When the initial uptake of Mo(CO)6 after the inhibitor aniline (100 Pa; a full layer wherever it stays) on bare Mo(110) versus amorphous SiO2 with 4.1 OH per nm² (precursor at 10 Pa) is calculated with transition-state theory on optB88-vdW//r2SCAN+rVV10 (no better than guessing on published processes) (remark: r2SCAN+rVV10 missed its lab check on sticking probabilities; first steps on ideal surfaces, not a film's selectivity; one patch of a glass that a learned potential made; the slab has a lower form; this approach missed its lab check on selectivity; uptake on Mo(110) may be too low), the log10 uptake rate on Mo(110) minus log10 uptake rate on SiO$_2$ at 150 °C is -10.8, the log10 uptake rate on Mo(110) minus log10 uptake rate on SiO$_2$ at 250 °C is -9.4 and the log10 uptake rate on Mo(110) minus log10 uptake rate on SiO$_2$ at 350 °C is -8.4.